DFT results

1. intermetallic Sc6Fe2Cd [Immm]: r2SCAN average Sc 2p3/2 screening shift -0.16 eV
2. intermetallic Sc6Fe2Al [Immm]: r2SCAN average Sc 2p3/2 screening shift -0.06 eV